Computed values

We ran RPBE on rescaled rev-vdW-DF2 geometries on an F-atom adlayer on ZrSi2(021) (Si-terminated) (axes c < a < b, 9.8 F atoms/nm²) (remark: the same calculation in rev-vdW-DF2 missed its lab check on pure metals) and found that its E_ads per F atom vs. gas-phase HF − ½ H2, negative when exothermic is -1.01 eV.

We ran RPBE on rescaled rev-vdW-DF2 geometries on an F-atom adlayer on RuAl(100) (Al-terminated) (5.6 F atoms per nm²) (remark: the same calculation in rev-vdW-DF2 missed its lab check on pure metals; has an imaginary mode, so a lower structure may lie near) and found that its E_ads per F atom vs. gas-phase HF − ½ H2, negative when exothermic is -1.69 eV.